Simulation summary

Crystal, Space group, Method, Result
SrSn3S4, Pm, r2SCAN + spin-orbit coupling, spin splitting ΔEVB 2 meV; conduction-electron spin splitting 59 meV
CaPt4Al6, P-6m2, DFT (r2SCAN), modulus of rigidity 44.8 GPa; Young's modulus 122 GPa; Poisson ratio 0.36; density 8.87 g/cm3; bulk modulus 143 GPa; A^U 0.21
Fe2O8PaW, #119, r2SCAN+U, Fe 3d electron count per atom (filled states) 5.9; centre of gravity of the occupied Fe 3d states with respect to the top of the valence band -4.87 eV; Pa 6d electron count per atom (filled states) 1.5; centre of gravity of the occupied Pa 6d states with respect to the top of the valence band -4.89 eV; Pa 5f electron count per atom (filled states) 1.5; centre of gravity of the occupied Pa 5f states with respect to the top of the valence band -3.01 eV
Cu3O2(AsF6), C2/m, r2SCAN+U+rVV10, magnetisation μ0M 0.15 T; spin polarisation P(EF) -100 %
Bi4Nb5, #87, DFT (r2SCAN), imaginary part of the interband dielectric function at 3 eV 18; imaginary part of the interband dielectric function at 5 eV 12
Na2UO3, C2/m, r2SCAN+U, magnetization M 0.33 μB/atom
Al2FeHf2Ir2Mg, #115, DFT (r2SCAN), plasma frequency 2.61 eV; √⟨v_F²⟩ 3.04 ×10⁵ m/s; figure of merit ρ0λ 23.2 ×10⁻¹⁶ Ω m²; lowest free-carrier plasma energy 2.46 eV; plasma frequency along the direction where it is highest 2.69 eV; ρ0λ along the best axis 21.9 ×10⁻¹⁶ Ω m²
ScRu4ZnGa2, P4/mmm, DFT (r2SCAN), mean Bader charge on scandium atoms 1.51 e; mean Bader charge on ruthenium atoms -0.61 e; mean Bader charge on zinc atoms 0.30 e; mean Bader charge on gallium atoms 0.32 e